SevenNet-0 (machine-learned potential) run on beta-Co2As2O7 (C2/m, no. 12), external pressure of 10 GPa (remark: without LO-TO splitting) finished: maximum zone-center phonon frequency (no LO-TO splitting) = 884 1/cm
PBEsol run on Na2TlNbO4 (I-42m, no. 121), (001) in-plane biaxial strain of -3%, no out-of-plane cell relaxation (remark: without LO-TO splitting) finished: maximum zone-center phonon frequency (no LO-TO splitting) = 810 1/cm
SevenNet-0+D3(BJ) (machine-learned potential) run on Bi3SbS4Br4 (P1, no. 1), biaxial ε∥ = +2.4%, (100) plane (remark: without LO-TO splitting) finished: maximum zone-center phonon frequency (no LO-TO splitting) = 297 1/cm
rVV10 run on NaTaOCl4 (C2, no. 5), biaxial ε∥ = -2.4%, (100) plane (remark: without LO-TO splitting) finished: maximum zone-center phonon frequency (no LO-TO splitting) = 598 1/cm
r²SCAN run on InGa4NAs4 (R3m, no. 160) (remark: without LO-TO splitting) finished: maximum zone-center phonon frequency (no LO-TO splitting) = 579 1/cm
PET-OMAD-S (machine-learned potential) run on W5TaAl2 (P-4m2, no. 115) (remark: without LO-TO splitting) finished: maximum zone-center phonon frequency (no LO-TO splitting) = 335 1/cm
r²SCAN run on TaNbAs2P2 (Cm, no. 8) (remark: without LO-TO splitting) finished: maximum zone-center phonon frequency (no LO-TO splitting) = 374 1/cm
Stillinger-Weber (force field) run on HgZn3Te4 (P-43m, no. 215) (remark: without LO-TO splitting) finished: maximum zone-center phonon frequency (no LO-TO splitting) = 271 1/cm
HSE06 run on LaPdMnGe2 (I-4m2, no. 119), external pressure of 5 GPa (remark: without LO-TO splitting) finished: maximum zone-center phonon frequency (no LO-TO splitting) = 252 1/cm
SevenNet-0 (machine-learned potential) run on Tl3OI (Pm-3m, no. 221) (remark: without LO-TO splitting) finished: maximum zone-center phonon frequency (no LO-TO splitting) = 52 1/cm
PBEsol run on GeSi2 (Imma, no. 74), uniaxial strain ∥ [010]: +1% (remark: without LO-TO splitting) finished: maximum zone-center phonon frequency (no LO-TO splitting) = 491 1/cm
r²SCAN run on Ti4GaSn (P-6m2, no. 187), (11-20) in-plane biaxial strain of -4.5%, no out-of-plane cell relaxation (remark: without LO-TO splitting) finished: maximum zone-center phonon frequency (no LO-TO splitting) = 369 1/cm
SevenNet-0 (machine-learned potential) run on MoAu5 (Cmmm) (remark: not the ground state; without LO-TO splitting) finished: maximum zone-center phonon frequency (no LO-TO splitting) = 126 1/cm
PET-OMAD-S (machine-learned potential) run on Nb5MoSn2 (P-4m2) (remark: without LO-TO splitting) finished: maximum zone-center phonon frequency (no LO-TO splitting) = 221 1/cm
SevenNet-0 (machine-learned potential) run on In3Al2GaSb6 (P31m, no. 157), (0001) in-plane biaxial strain of +1.5%, no out-of-plane cell relaxation (remark: without LO-TO splitting) finished: maximum zone-center phonon frequency (no LO-TO splitting) = 261 1/cm
HSE06 run on PtCoO2 (R-3m, no. 166), biaxial ε∥ = +2.4%, (0001) plane (remark: without LO-TO splitting) finished: maximum zone-center phonon frequency (no LO-TO splitting) = 764 1/cm; vs experiment: unstrained PtCoO2 (delafossite, R-3m): highest zone-centre phonon = 728 cm⁻¹ (A1g, highest of Raman-active modes only, Raman scattering)